DFT results

* hydroxylated anatase TiO2(001) at a terminal OH coverage of 4.7 nm⁻², N atom (in C7H11NTi; bonded to 2 C and Ti) of the adsorbed product of the step O-H* + O-Ti(C5H5)(NMe2)2* → (O)2Ti(C5H5)(NMe2)* + HNMe2 (earlier: TiCp(NMe2)3 binds at O-H and loses NMe2 as HNMe2), surface coverage 0.78 nm⁻²: r2SCAN+rVV10 (remark: the real surface's full reconstruction is left out; the product may have lower forms) N–C bond length 1.45 angstrom, N–Ti bond length 1.90 angstrom, z coordinate relative to the highest non-hydrogen atom of the slab without adsorbate 1.9 angstrom
* chlorinated α-Al2O3(0001), with 5.1 terminal Cl and 5.1 bridging OH per nm², N atom (in C6H18N3Zr; bonded to 2 C and Zr, and to Al of the surface) of the adsorbed product of the step O-H* + Zr(NMe2)4 → O-Zr(NMe2)3* + HNMe2, coverage 0.73 per nm²: r2SCAN+rVV10 (remark: the product may have lower forms) N–C bond length 1.49 angstrom, N–Zr bond length 2.29 angstrom, interatomic distance of the N-Al bond (adsorbate to substrate) 1.88 angstrom, z coordinate relative to the highest non-hydrogen atom of the slab without adsorbate -0.3 angstrom
* 4H-SiC, complex formed by a N interstitial and C-site S, 4H, q = +1, C1 defect symmetry: PBEsol at r2SCAN's lattice length of the defect's N-C bond 1.418 angstrom
* (110) surface of molybdenum with a 2×1 superstructure of oxygen in threefold hollows at half-monolayer coverage, N atom (in C9H24HfN3; bonded to 2 C and Hf; one of 2 alike) of reacted Hf(NEtMe)4 (split into C9H24HfN3 (on Mo and O) and C3H8N (on Mo)), surface coverage 0.55 nm⁻²: r2SCAN+rVV10 (remark: other products may be lower) N–C bond length 1.46 angstrom, N–Hf bond length 2.04 angstrom, z coordinate relative to the highest non-hydrogen atom of the slab without adsorbate 3.1 angstrom
* a-SiO2 (4.1 F/nm²), N atom (bonded to C and N) of intact adsorbed 1,2,4-triazole, surface coverage 0.69 nm⁻²: r2SCAN+rVV10 (remark: one small patch, and a learned potential made the glass; the surface is metastable, as it has a lower form) N–C bond length 1.31 angstrom, N–N bond length 1.35 angstrom, z coordinate relative to the highest non-hydrogen atom of the slab without adsorbate 2.2 angstrom
* Ru(0001)-(2×2) with 0.25 ML of O in hcp sites, N atom (bonded to 2 C and Si) of intact adsorbed SiH2(NEt2)2, surface coverage 0.57 nm⁻²: r2SCAN+rVV10 (remark: partly dissociated, with a bond stretched by over 18%; at best metastable, as a reacted form is lower; a bond of the surface opens) N–C bond length 1.47 angstrom, N–Si bond length 1.71 angstrom, z coordinate relative to the highest non-hydrogen atom of the slab without adsorbate 2.0 angstrom
* Si(100)-(2×1), with one F on each dimer atom, N atom (in C6H16NSi; bonded to 2 C and Si) of reacted SiH3(NiPr2) (split into C6H16FNSi (with F from the slab, with no bond to the surface) and H (on Si)), coverage 0.85 per nm²: r2SCAN+rVV10 (remark: other products may be lower) N–C bond length 1.48 angstrom, N–Si bond length 1.70 angstrom, z coordinate relative to the highest non-hydrogen atom of the slab without adsorbate 2.5 angstrom
* bare Cu(111), N atom (in C2H6N; bonded to 2 C, and to 2 Cu of the surface; one of 2 alike) of the adsorbed product of the step Ti(NMe2)3* → Ti(NMe2)2* + NMe2* (earlier: Ti(NMe2)4 dissociates at its bond to NMe2), coverage 1.14 per nm²: r2SCAN+rVV10 (remark: the product may have lower forms) N–C bond length 1.45 angstrom, d_min(N_ads–Cu_surf) 2.02 angstrom, d_max(N–Cu) to the surface 2.04 angstrom, z coordinate relative to the highest non-hydrogen atom of the slab without adsorbate 1.8 angstrom